DFT results

## Ni1 Rh2 Y4 (R-3m)
r2SCAN results
interband ε_2 at 0.5 eV: 47
interband ε_2 at 0.75 eV: 36
interband ε_2 at 1 eV: 29
interband ε_2 at 1.25 eV: 24
interband ε_2 at 1.5 eV: 20
interband ε_2 at 2 eV: 14

## C4 Nb1 Ti3 (Cmmm)
r2SCAN results
interband ε_2 at 3 eV: 23
interband ε_2 at 5 eV: 11

## Pt6 Sb1 V1 (P4/mmm)
r2SCAN results
interband ε_2 at 3 eV: 22
interband ε_2 at 5 eV: 7.5

## Cu1 Mg3 Zn8 (R3m)
r2SCAN results
interband ε_2 at 0.5 eV: 50
interband ε_2 at 0.75 eV: 52
interband ε_2 at 1 eV: 71
interband ε_2 at 1.25 eV: 50
interband ε_2 at 1.5 eV: 41
interband ε_2 at 2 eV: 43

## Nb1 Pd1 Ti1 (P-3m1)
r2SCAN results
interband ε_2 at 0.5 eV: 86
interband ε_2 at 0.75 eV: 63
interband ε_2 at 1 eV: 61
interband ε_2 at 1.25 eV: 54
interband ε_2 at 1.5 eV: 44
interband ε_2 at 2 eV: 32

## NbCo4Au (F-43m)
r2SCAN results
interband ε_2 at 3 eV: 17
interband ε_2 at 5 eV: 9.3

## Al4 Fe5 (I4/mmm)
r2SCAN results
interband ε_2 at 3 eV: 16
interband ε_2 at 5 eV: 8.4

## Rh2FeSi (Cmcm)
r2SCAN results
interband ε_2 at 3 eV: 16
interband ε_2 at 5 eV: 8.0

## Ba2 Sb1 Te5 (I4mm)
r2SCAN+rVV10 results
interband ε_2 at 0.5 eV: 24
interband ε_2 at 0.75 eV: 16
interband ε_2 at 1 eV: 12
interband ε_2 at 1.25 eV: 7.8
interband ε_2 at 1.5 eV: 7.0
interband ε_2 at 2 eV: 5.5

## Be1 Hf1 Si1 (P6_3/mmc)
r2SCAN results
interband ε_2 at 3 eV: 15
interband ε_2 at 5 eV: 14

## As1 Sc3 (Pnma)
r2SCAN results
interband ε_2 at 3 eV: 7.9
interband ε_2 at 5 eV: 8.6

## Ge1 Na4 Si1 Zn2 (Amm2)
r2SCAN results
interband ε_2 at 3 eV: 16
interband ε_2 at 5 eV: 4.9

## Ru (R-3m)
r2SCAN results
interband ε_2 at 0.5 eV: 136
interband ε_2 at 0.75 eV: 70
interband ε_2 at 1 eV: 67
interband ε_2 at 1.25 eV: 54
interband ε_2 at 1.5 eV: 55
interband ε_2 at 2 eV: 60

## Mo1 Ni6 V1 (Pmm2)
r2SCAN results
interband ε_2 at 3 eV: 24
interband ε_2 at 5 eV: 7.2

## Ga3 Mg2 Pd1 (P6_3/mmc)
r2SCAN results
interband ε_2 at 0.5 eV: 56
interband ε_2 at 0.75 eV: 38
interband ε_2 at 1 eV: 51
interband ε_2 at 1.25 eV: 58
interband ε_2 at 1.5 eV: 44
interband ε_2 at 2 eV: 29

## Sc3Mg2Cu2 (Cmmm)
r2SCAN results
interband ε_2 at 3 eV: 7.4
interband ε_2 at 5 eV: 8.0

## Au15 In2 Y2 (R-3m)
r2SCAN results
interband ε_2 at 0.5 eV: 133
interband ε_2 at 0.75 eV: 84
interband ε_2 at 1 eV: 51
interband ε_2 at 1.25 eV: 30
interband ε_2 at 1.5 eV: 20
interband ε_2 at 2 eV: 11

## Ca1 Zn3 (Pnma)
r2SCAN results
interband ε_2 at 3 eV: 11
interband ε_2 at 5 eV: 4.0

## Ga6 Ir1 Ru5 (Immm)
r2SCAN results
interband ε_2 at 3 eV: 11
interband ε_2 at 5 eV: 6.0

## BaLaMg2Rh (P4/mmm)
r2SCAN results
interband ε_2 at 3 eV: 11
interband ε_2 at 5 eV: 4.9

## As1 Se1 Y1 (I4/mmm)
r2SCAN results
interband ε_2 at 3 eV: 5.7
interband ε_2 at 5 eV: 11

## Ga3 In1 La2 Pd4 (P-4m2)
r2SCAN results
interband ε_2 at 3 eV: 7.2
interband ε_2 at 5 eV: 6.4

## Ni1 Pd1 Sc2 (P4/mmm)
r2SCAN results
interband ε_2 at 0.5 eV: 28
interband ε_2 at 0.75 eV: 21
interband ε_2 at 1 eV: 15
interband ε_2 at 1.25 eV: 8.6
interband ε_2 at 1.5 eV: 5.8
interband ε_2 at 2 eV: 7.1

## Au1 Mg1 Pd1 (Cm)
r2SCAN results
interband ε_2 at 0.5 eV: 42
interband ε_2 at 0.75 eV: 40
interband ε_2 at 1 eV: 30
interband ε_2 at 1.25 eV: 21
interband ε_2 at 1.5 eV: 16
interband ε_2 at 2 eV: 13